Computed values

Al₂BN₃, nanosheet | PBE+D3 (remark: without LO-TO splitting) | top optical phonon: 1130 cm⁻¹